Crystal & Functional & Remark & Result \\
\hline
gas-phase reaction Al(C2H5)2(EtCp) → Al(cyclo[C(CH2)CHCHCHCH])(C2H5)2 + CH3 & PBE0-D3(BJ) & not checked against measurements & ΔH$_{rxn}$ at 298 K 307.4 kJ/mol; reaction entropy change, ΔS$_r$, at 298 K and 1 bar 171 J/(mol K) \\
gas-phase reaction SiI3OH → SiI2OH + I & optB88-vdW//PBE0-D3(BJ) & not checked against measurements & ΔH$_{rxn}$ at 298 K 264.7 kJ/mol \\
gas-phase reaction Ir(CH2CHCHCH2)Cp → Ir(CH2CHCHCH2) + Cp & optB88-vdW//PBE0-D3(BJ) & not checked against measurements & ΔH$_{rxn}$ at 298 K 477.2 kJ/mol \\
the gas-phase ligand exchange TiI4 + Al(CH3)2Cl → TiClI3 + Al(CH3)2I & CCSD(T)//ωB97X-D3(BJ) & not checked against measurements & heat of reaction ΔH at 298 K 9.3 kJ/mol \\